Calculated properties

We ran MACE-MPA-0 (machine-learned potential) on a neutral O monovacancy (V_O) in B4 MgO (36-atom cell, Mg-rich) and found that its defect formation energy is 1.12 eV. When a neutral Ge monovacancy (V_Ge) (6-fold site) in cubic SnGe5N8 (F-43m, cubic) (28-atom cell, from the pure elements) is calculated with PBE, the defect formation energy is 7.40 eV. When a neutral Sn interstitial in SnGe15 (P3m1) (48-atom cell, Sn-rich) is calculated with AM05 (remark: doubtful: it includes the strain energy of another functional's geometry), the defect formation energy is 2.28 eV. We ran r²SCAN on a neutral Si-on-Ge antisite (site 3 of 4) in GeSi2 (Cm) (36-atom cell, Ge-rich) (remark: doubtful: it includes the strain energy of another functional's geometry) and found that its defect formation energy is -0.06 eV.